Computed values

AlB5N6 (P3m1, No. 156), Si_B (site 3 of 5), dopant: Si, 20% by WC (remark: doubtful) => net magnetic moment of the simulation cell (spin only) 0.091 Bohr magnetons, maximum site-projected spin moment 0.013 Bohr magnetons